Simulation summary

monoclinic IGZO (InGaZnO<sub>4</sub>) [P2/m, no. 10], O–Al defect pair (O<sub>i</sub>–Al<sub>Ga</sub>), Ga and Zn ordered in rows, charge -2, atom: O with 1 Ga at 1.87 Å, 3 Zn at 1.98 to 2.15 Å and 1 O at 2.42 Å, part of the defect by PBEsol ΔSCF on r2SCAN geometries (remark: such values missed their lab check) → O 1s BE shift referenced to the mean over O sites in the pristine host -1.98 eV
a-InGaZnO (In:Ga:Zn = 3:1:2), O atom (of a hydroxyl; neighbours Zn at 2.00 Å (which has 4 O), In at 2.10 Å (5 O), Zn at 2.47 Å (4 O); H at 0.978 Å; 0.98 Å from the defect) at interstitial H (charge -1; as a hydroxyl; nearest metals In at 2.4 Å, In at 2.5 Å, Ga at 2.6 Å, Zn at 2.7 Å and Zn at 2.8 Å) by LAK ΔSCF on r2SCAN geometries (remark: a learned potential made the glass; metals trap two of the electrons, and in HSE06 such forms are almost never as stable as charge +1; without the cell's charged background, about 0.2 eV higher per unit of positive charge) → ΔBE(O 1s) relative to the O mean in the defect-free film 0.88 eV
amorphous In-Ga-Zn oxide (In:Ga:Zn = 5:1:3), O atom (neighbours Ga at 1.95 Å (which has 4 O), In at 2.10 Å (6 O), In at 2.12 Å (6 O); 3.27 Å from the defect) at an O vacancy (charge 0; the missing O was bonded to 1 Ga and 2 Zn; nearest metals Ga at 1.6 Å, Zn at 1.7 Å, Zn at 1.7 Å, Zn at 3.0 Å and Zn at 3.2 Å) by LAK ΔSCF on r2SCAN geometries (remark: not checked against measurements; a learned potential made the glass) → ΔBE(O 1s) relative to the O mean in the defect-free film -0.11 eV
clean Ta(110), O atom (in CO; bonded to C, and to 3 Ta of the surface) of the adsorbed product of the step Ru(dmbd)(CO)3 → Ru(dmbd)(CO)2* + CO* (dmbd = 2,3-dimethylbutadiene), surface concentration Γ = 0.81 nm⁻² by PBEsol ΔSCF on r2SCAN+rVV10 geometries (remark: not checked against measurements; the product may have lower forms) → ΔBE(O 1s) vs. O bonded to C in Ru(dmbd)(CO)<sub>3</sub>(g) (adsorbate-free surface work function added) -1.83 eV
Si(100)-(2×1):Cl with Cl–Si–Si–Cl dimers, O atom (in Cl2MoO2; bonded to Mo, and to Si of the surface) of reacted MoO2Cl2 (turned into Cl3MoO2 (with Cl from the slab, on Si)), surface concentration Γ = 0.85 nm⁻² by HSE06 ΔSCF on r2SCAN+rVV10 geometries (remark: not checked against measurements; other products may be lower; less sure, as electrons probably drifted into a level that the hole pulls down) → O 1s binding energy shift relative to O bonded to Mo in gas-phase MoO<sub>2</sub>Cl<sub>2</sub> -1.73 eV
non-crystalline Al<sub>2</sub>O<sub>3</sub> on top of a single MoS<sub>2</sub> monolayer, O atom (bonded to 1 H at 0.95 Å and 1 Al at 1.72 Å with an angle of 125°; 0.9 Å into the amorphous Al2O3 from the interface) in a stack by PBEsol ΔSCF on HSE06+D3(BJ) geometries (remark: atoms' shifts narrowly missed their lab check; one small model of the interface) → O 1s core-level shift with respect to the mean binding energy in the a-Al<sub>2</sub>O<sub>3</sub> interior 0.71 eV, initial-state O 1s core-level shift with respect to the average line position inside the a-Al<sub>2</sub>O<sub>3</sub> 0.65 eV, ΔBE(O 1s) from final-state screening (vs. a-Al<sub>2</sub>O<sub>3</sub> interior average) 0.06 eV
o-HfO<sub>2</sub>(100)/a-Al<sub>2</sub>O<sub>3</sub> heterostructure, O atom (bonded to 3 Hf at 1.97 to 2.22 Å; 1.9 Å into the orthorhombic HfO2 from the interface) in a stack by HSE06 ΔSCF (remark: atoms' shifts narrowly missed their lab check; one small model of the interface) → O 1s binding energy shift with respect to the average peak position within the orthorhombic HfO<sub>2</sub> -0.11 eV
amorphous SiO<sub>2</sub> with a surface Si-CH<sub>3</sub> density of 4.1 nm⁻², O atom (in O4Ru; bonded to Ru, and to Si of the surface) of reacted RuO4 (turned into CH3O4Ru (with CH3 from the slab, on Si)), surface concentration Γ = 0.69 nm⁻² by PBEsol ΔSCF on r2SCAN+rVV10 geometries (remark: not checked against measurements; one small patch, and a learned potential made the glass; other products may be lower) → O 1s binding energy shift relative to O bonded to Ru in gas-phase RuO<sub>4</sub> -2.34 eV
fluorinated m-HfO<sub>2</sub>(-111) at a coverage of 18.3 F atoms nm⁻², O atom (bonded to H and C, and to Hf of the surface; donating an H bond to F) of intact adsorbed iPrOH, surface concentration Γ = 0.76 nm⁻² by HSE06 ΔSCF on r2SCAN+rVV10 geometries (remark: not checked against measurements; the surface is metastable, as it has a lower form; a bond of the surface opens) → core-level O 1s binding-energy shift (relative to O bonded to H and C in gaseous iPrOH) 1.12 eV
a-InGaZnO (In:Ga:Zn = 2:1:1), O atom (neighbours Ga at 1.88 Å (which has 4 O), In at 2.12 Å (5 O), In at 2.27 Å (6 O), In at 2.51 Å (5 O); 2.84 Å from the defect) at an O vacancy holding one H (charge +1; as H on metal; the missing O was bonded to 3 In and 1 Ga; nearest metals In at 2.0 Å, Ga at 2.0 Å, In at 2.7 Å, In at 3.3 Å and Ga at 3.6 Å) by HSE06 ΔSCF on r2SCAN geometries (remark: not checked against measurements; a learned potential made the glass; without the cell's charged background, about 0.2 eV higher per unit of positive charge) → ΔBE(O 1s) relative to the O mean in the defect-free film 0.56 eV
corundum (aluminium oxide), Y substituting for Al, charge 0, atom: O with 4 Al at 1.87 to 2.05 Å, 3.1 Å from the defect by r2SCAN ΔSCF (remark: such values missed their lab check) → ΔBE(O 1s) vs. defect-free bulk 0.05 eV, initial-state component of the oxygen 1s XPS chemical shift, referenced to the defect-free host 0.20 eV, ΔE<sub>B</sub>(O 1s) due to final-state effects (vs. the pristine host) -0.15 eV
SiO<sub>2</sub>/Si(001) stack, O atom (bonded to 2 Si at 1.63 Å with an angle of 127°; 2.7 Å from the defect's centre; 2.9 Å into the amorphous SiO2 from the interface) at a Si dangling bond (backed by three Si, a model of the Pb1 centre) with added OH (charge 0; 0.5 Å into the amorphous SiO2 from the interface) in a stack by PBEsol ΔSCF on HSE06 geometries (remark: atoms' shifts narrowly missed their lab check; one small model of the interface) → change in the same atom's O 1s binding energy on introducing the defect 0.30 eV, O 1s initial-state shift referenced to the same atom without the defect 0.38 eV, core-hole screening contribution to the O 1s shift with respect to the same atom in the absence of the defect -0.08 eV
a-InGaZnO (In:Ga:Zn = 2:1:2), O atom (neighbours Zn at 1.96 Å (which has 4 O), In at 2.08 Å (5 O), In at 2.09 Å (6 O); 3.01 Å from the defect) at an O vacancy (charge 0; the missing O was bonded to 1 In and 2 Ga; nearest metals Ga at 1.6 Å, Ga at 1.6 Å, In at 2.7 Å, Ga at 3.2 Å and Zn at 3.3 Å) by LAK ΔSCF on r2SCAN geometries (remark: not checked against measurements; a learned potential made the glass) → ΔBE(O 1s) relative to the O mean in the defect-free film -0.47 eV
Si<sub>4</sub>O<sub>5</sub>N<sub>2</sub>/Si(001) stack, O atom (bonded to 2 Si at 1.67 to 1.70 Å with an angle of 151°; 1.4 Å from the defect's centre; 0.1 Å into the Si from the interface) at a Si vacancy (charge 0; 0.6 Å into the Si from the interface) in a stack by PBEsol ΔSCF on HSE06 geometries (remark: atoms' shifts narrowly missed their lab check; one small model of the interface; atoms move off their sites; includes this model's interface dipole) → oxygen 1s binding energy minus its average over the interior of the amorphous Si<sub>4</sub>O<sub>5</sub>N<sub>2</sub> lacking the defect -0.79 eV, initial-state contribution to the O 1s core-level shift relative to the mean line position inside defect-free amorphous Si<sub>4</sub>O<sub>5</sub>N<sub>2</sub> 0.31 eV, O 1s final-state shift, referenced to the mean peak position in the interior of the pristine amorphous Si<sub>4</sub>O<sub>5</sub>N<sub>2</sub> -1.10 eV
a-InGaZnO (In:Ga:Zn = 10:1:1), O atom (of a hydroxyl; neighbours In at 2.12 Å (which has 6 O), In at 2.20 Å (5 O); H at 0.968 Å; 0.97 Å from the defect) at an O vacancy holding two H (charge +2; as one H on metal and a hydroxyl; the missing O was bonded to 3 In; nearest metals In at 1.8 Å, In at 2.3 Å, In at 2.3 Å, In at 3.2 Å and In at 3.6 Å) by HSE06 ΔSCF on r2SCAN geometries (remark: a learned potential made the glass; without the cell's charged background, about 0.2 eV higher per unit of positive charge) → ΔBE(O 1s) relative to the O mean in the defect-free film 1.72 eV
a-InGaZnO (In:Ga:Zn = 1:3:2), O atom (neighbours Ga at 1.96 Å (which has 5 O), Zn at 1.97 Å (4 O), Zn at 1.98 Å (5 O), Zn at 2.06 Å (4 O); 3.55 Å from the defect) at an O vacancy (charge 0; the missing O was bonded to 1 In, 1 Ga and 2 Zn; nearest metals Ga at 1.4 Å, Zn at 1.4 Å, In at 2.5 Å, Zn at 2.7 Å and Zn at 3.4 Å) by HSE06 ΔSCF on r2SCAN geometries (remark: not checked against measurements; a learned potential made the glass) → ΔBE(O 1s) relative to the O mean in the defect-free film -0.63 eV